Simulation summary

NiCo$_2$Fe$_3$ (space group No. 99), (110) slab, 3.5 Å film by PBEsol+DMFT → maximum dynamically screened moment of a d shell in the paramagnetic state 2.615 μB, maximum equal-time d-shell moment 2.801 μB
WTi$_2$Si$_2$, (101) slab, about 11 Å thick (on the ordered crystal's own axes) by GGA-PBEsol → lattice constant a 6.497 Å, lattice constant b 7.341 Å, average nearest-neighbor distance 2.456 Å, height difference Δz between the highest and lowest atoms 10.00 Å
Al$_2$Ga$_2$PAs$_3$ (space group No. 8), neutral gallium vacancy (V$_{Ga}$) (site 3 of 3), 32-atom cell by DFT-LDA (remark: doubtful) → cell spin magnetic moment 0.211 μB, maximum spin magnetic moment on a single atom 0.068 μB
La2Pd4Ge3As (space group P4mm), neutral La vacancy (next to 8 Ge and 8 Pd), 30-atom cell, from the pure elements by rVV10 (remark: doubtful: it includes the strain energy of another functional's geometry) → E$_f$ 4.0 eV
AuScBa (space group No. 129) by HSE → calculated VBM–CBM gap 0.0 eV
TaAs$_2$ (tantalum diarsenide), (101) slab, about 10 Å thick, with Si for the outermost As by r²SCAN → workfunction 4.9 eV
AlB2-type hafnium diboride, titanium substitutional on hafnium (Ti$_{Hf}$), 1 in 8 by TM → ΔE$_{sub}$ 0.2 eV
In2Al3O8 (space group C2/m) by GGA-PBEsol → mean atomic volume 11 Å^3/atom
Ru$_5$Ti$_4$Si (space group No. 123), (101) slab, 11.9 Å film by SCAN+rVV10 (remark: doubtful: it includes the strain energy of another functional's geometry) → surface formation energy 3.4 J m⁻²
TiZrAg$_2$Y$_2$S$_8$ (space group No. 12) by WC (remark: doubtful: it includes the strain energy of another functional's geometry) → formation enthalpy -1.4 eV per atom
In$_4$Ag$_3$LiBa$_2$ (space group No. 115) by r²SCAN → mean atomic volume 27 Å^3/atom
Sn$_3$Pb$_3$Se$_2$Te$_4$ (space group No. 12) by GGA-PBEsol → bulk modulus B 47 GPa
Al$_2$NbTa (space group No. 123), molybdenum substitutional on tantalum (Mo$_{Ta}$), 1 in 8 by PET-OMat-S (machine-learned potential) → ΔE$_{sub}$ 0.4 eV
Pd$_3$Ti$_5$ (space group No. 123), (110) slab, 4.1 Å film by N12 → mean density of states in a window of roughly ±0.2 eV centred on E$_F$ 1.694 states/eV per atom
Ag2InBS4 (space group I-4), (100) surface, 11.1 Å film by r²SCAN → calculated minimum direct band gap 1.722 eV
RhPt5In2 (space group Pbam), Ir substituting for Rh, 1 in 4 by r2SCAN+rVV10 → mean density of states in a window of roughly ±0.4 eV centred on E$_F$ 0.731 states/eV per atom